DFT results

At the HSE06 level, Mg6PtGa2 (P-62m) shows a mean density of states in a window of roughly ±0.2 eV centred on E<sub>F</sub> of 0.291 states/eV per atom.
At the r2SCAN level, Ru<sub>2</sub>NbHfN<sub>4</sub> (P3m1, no. 156) shows a mean density of states in a window of roughly ±0.2 eV centred on E<sub>F</sub> of 0.403 states/eV per atom.
According to LDA, kotulskite (PdTe) (P63/mmc) has a mean density of states in a window of roughly ±0.2 eV centred on E<sub>F</sub> of 0.495 states/eV per atom and a Fermi velocity averaged over the Fermi surface of 5.971 10⁵ m/s.
At the r2SCAN level, NbCs<sub>2</sub>F<sub>4</sub> (I4/mmm, no. 139) shows a mean density of states in a window of roughly ±0.2 eV centred on E<sub>F</sub> of 0.835 states/eV per atom.